Simulation summary

We ran PET-MAD, by classical dynamics on Li2SiS3 in Cmc21 (element: Li, temperature: 700, vacancies: 2) and found that its log₁₀ Dtr of Li (or upper bound) at 700 K for a vacancy fraction of 2% on its sublattice (universal-potential MD) is -5.97 cm²/s and its log₁₀ Li-ion conductivity (or upper bound) at 700 K with 2% Li vacancies from MD with a universal interatomic potential is -1.17 S/cm.